Calculated properties

When Pt8GeSi7 in Cm (+0.5% biaxial strain in the (010) plane) is calculated with DFT (PBE), the longest distance from Ge to its first shell of neighbours is 2.939 Å and the strain normal to the (010) plane is -0.533 %. We ran DFT (PBEsol) on a nanosheet of Bi4S3Te3 (in-plane uniaxial ε = +1%, ⊥ shortest lattice translation) and found that its lattice constant a is 4.148 Å, its lattice constant b is 7.253 Å, its mean distance to the nearest neighbour is 2.898 Å, its height between the outermost atoms is 7.233 Å, its shortest distance from S to its first shell of neighbours is 2.729 Å and its longest distance from S to its first shell of neighbours is 3.192 Å. We ran DFT (PBEsol) on MgZn6O7 in R3m (+1% biaxial strain in the (0001) plane) and found that its lattice constant a is 3.259 Å, its lattice constant c is 54.72 Å, its density is 5.232 g/cm³, its mean distance to the nearest neighbour is 1.979 Å, its shortest distance from Mg to its first shell of neighbours is 1.974 Å and its longest distance from Mg to its first shell of neighbours is 1.981 Å. When W3GeSi5 in Cm is calculated with DFT (PBE) (remark: doubtful: it includes the strain energy of another functional's geometry), the energy of formation is -0.26 eV/atom. We ran HSE06 hybrid DFT on the barium strontium tungsten oxide Ba2SrWO6 in R-3, rhombohedral (uniaxial [0001] strain of +1%) and found that its calculated band gap is 4.45 eV. We ran DFT (PBEsol) on Mo3Si3C5 in Cm, monoclinic and found that its mean distance from the Mo site to its 9 nearest neighbours is 2.443 Å. We ran EAM (force field) on intermetallic Mo6Cu7 in R-3m, rhombohedral and found that its shear modulus (Hill average) is 67.63 GPa, its Young's modulus (Hill average) is 177.8 GPa, its elastic constant C11 is 291.9 GPa, its elastic constant C12 is 129.9 GPa, its elastic constant C13 is 96.63 GPa and its elastic constant C33 is 229.3 GPa. We ran rVV10 on BiSbSe3 in C2/m, monoclinic and found that its energy of formation is -0.26 eV/atom.